Calculated properties

Ga2AsBi [#160], tin substitutional on arsenic (Sn_As), 1-in-13 replacement
functional: LDA
density of states within about 0.4 eV of the Fermi energy: 0.131 states/eV per atom

Ge3Si2C [#44], bismuth substitutional on germanium (Bi_Ge) (next to 2 C), 16.7% Bi doping
functional: GFN1-xTB (tight binding)
density of states within about 0.4 eV of the Fermi energy: 0.212 states/eV per atom

KPb2 [#227]
functional: SCAN
density of states within about 0.4 eV of the Fermi energy: 0.373 states/eV per atom

TaVO4 [#65]
functional: r2SCAN
density of states within about 0.4 eV of the Fermi energy: 0.365 states/eV per atom
spin polarization near EF: 93.44 %
maximum spin magnetic moment on a single atom: 1.479 Bohr magnetons

WMo3N4 [#156]
functional: LDA
density of states within about 0.4 eV of the Fermi energy: 0.386 states/eV per atom

CrMnO4 [Cmmm], N substituting for O (next to 1 Cr and 2 Mn), 1 in 16
functional: PBEsol
density of states within about 0.4 eV of the Fermi energy: 0.405 states/eV per atom
spin polarization near EF: -63.65 %
net spin magnetic moment per cell: 2.957 Bohr magnetons
maximum spin magnetic moment on a single atom: 2.089 Bohr magnetons

Zr3Ag [#221], neutral oxygen interstitial defect (O_i), supercell size: 32 atoms
functional: PBEsol
density of states within about 0.4 eV of the Fermi energy: 1.124 states/eV per atom

rock-salt ZrC [#225]
functional: RPBE
density of states within about 0.4 eV of the Fermi energy: 0.156 states/eV per atom

TiTaRu2 [Fm-3m], neutral H interstitial, 32-atom cell
functional: PBE
remark: doubtful
density of states within about 0.4 eV of the Fermi energy: 0.718 states/eV per atom

Hf6CN3 [#6], zirconium substitutional on hafnium (Zr_Hf) (site 1 of 6), 16.7% Zr doping
functional: r2SCAN
density of states within about 0.4 eV of the Fermi energy: 0.392 states/eV per atom

CoNi3Si4 [#6], iron substitutional on cobalt (Fe_Co), +2% biaxial strain in the (100) plane (indexed on the ordered cell), 1 in 4
functional: r2SCAN
density of states within about 0.4 eV of the Fermi energy: 0.291 states/eV per atom

BiInSb2Te6 [#44], neutral vacancy on the tellurium sublattice (V_Te) (site 6 of 6), supercell size: 30 atoms
functional: PBE
density of states within about 0.4 eV of the Fermi energy: 0.418 states/eV per atom

TaNb3Co8 [P-4m2], Hf substituting for Nb (next to 12 Co and 4 Nb), 1 in 6
functional: LDA
density of states within about 0.4 eV of the Fermi energy: 1.396 states/eV per atom

hcp Pd [P63/mmc], neutral B interstitial, 36-atom cell
functional: PBEsol
remark: doubtful
density of states within about 0.4 eV of the Fermi energy: 1.517 states/eV per atom

MoReS2Te2 [#44], indium substitutional on rhenium (In_Re), 1-in-4 replacement
functional: PBEsol
density of states within about 0.4 eV of the Fermi energy: 0.388 states/eV per atom

MnPtSb [#131]
functional: LDA
density of states within about 0.4 eV of the Fermi energy: 0.542 states/eV per atom
spin polarization near EF: -21.52 %
maximum spin magnetic moment on a single atom: 3.873 Bohr magnetons
experiment: MnPtSb (half-Heusler, F-43m): ordered moment 4.02 μB (for Mn, spin moment only, XMCD sum rules)

Ti5RuAl10 [P4mm], Hf substituting for Ti (site 3 of 5), 10% Hf
functional: r2SCAN
density of states within about 0.4 eV of the Fermi energy: 0.479 states/eV per atom

Zr5GaSn3 [P63/mcm]
functional: WC
density of states within about 0.4 eV of the Fermi energy: 0.612 states/eV per atom

A15 Nb3Ga [#223], tungsten substitutional on niobium (W_Nb), 1-in-24 replacement
functional: PBE
density of states within about 0.4 eV of the Fermi energy: 1.251 states/eV per atom

TaNbAl6 [#12], neutral vacancy on the aluminum sublattice (V_Al) (next to 8 Al, 3 Nb and 1 Ta), supercell size: 24 atoms
functional: PBE
density of states within about 0.4 eV of the Fermi energy: 0.390 states/eV per atom

WTaSe2Te2 [#156], chlorine substitutional on selenium (Cl_Se) (next to 3 W), 1-in-8 replacement
functional: rev-vdW-DF2
density of states within about 0.4 eV of the Fermi energy: 0.492 states/eV per atom

LuThAl6 [#187], neutral boron interstitial defect (B_i), supercell size: 24 atoms
functional: PBEsol
density of states within about 0.4 eV of the Fermi energy: 0.410 states/eV per atom

NbN [#189]
functional: PBE
remark: doubtful
density of states within about 0.4 eV of the Fermi energy: 0.146 states/eV per atom

TiAgAl2 [#123]
functional: r2SCAN
density of states within about 0.4 eV of the Fermi energy: 0.450 states/eV per atom